Simulation summary

Compound; Symmetry; System; Method; Average nearest-neighbor distance ⟨dNN⟩ [Å]; Shortest Cm nearest-neighbour distance [Å]; Distance from curium to its farthest first-shell neighbor [Å]
CmCl3; P63/m; +3.6% shear strain between [11-20] and [1-100]; PBEsol; 2.822; 2.814; 2.935